Simulation summary

r²SCAN+rVV10 gives the band of the Si-O stretch of OH bonded to Si (mixed with the Si-O stretch of O bonded to Ru and Si; the higher in wavenumber of 2 such; one mode per cell) at the reacting site before the step O-H* + O-Ru(EtCp)* → (O)2Ru* + EtCpH (earlier: Ru(EtCp)(dmpd) binds at O-H and loses dmpd as Hdmpd; dmpd = 2,4-dimethylpentadienyl) on amorphous SiO2 with 4.1 OH per nm² (1.5 nm² cell) (remark: such values missed their lab check in r2SCAN+rVV10; one small patch, and a learned potential made the glass) a wave number (harmonic) of 1065 cm⁻¹ and a harmonic freq. (deuterated, H → D) of 1061 cm⁻¹.
r²SCAN+rVV10 gives the band of the scissor of NH2 bonded to Si (one mode per cell) at the reacting site before the step N-H* + N-HfCl3* → (N)2HfCl2* + HCl (earlier: HfCl4 binds at N-H and loses Cl as HCl) on β-Si3N4(0001) with 6.0 NH2 and 6.0 NH per nm² (1.5 nm² cell) (remark: such values missed their lab check in r2SCAN+rVV10) a wave number (harmonic) of 1555 cm⁻¹ and a harmonic freq. (deuterated, H → D) of 1171 cm⁻¹.
rev-vdW-DF2 predicts that the band of the Si-Si stretch of SiH bonded to two Cl and Si (mixed with the symmetric Si-Cl stretch of Cl bonded to Si; motion of the slab's own bonds; one mode per cell) at the reacting site after the step SiH2Cl2(g) → SiHCl2* + H* (at the two atoms of one dimer (bare Si and bare Si)) on bare silicon (001) surface with a 2×1 reconstruction (lateral cell size 2.4 nm²) (remark: the product may have lower forms) has a wave number (harmonic) of 432 cm⁻¹.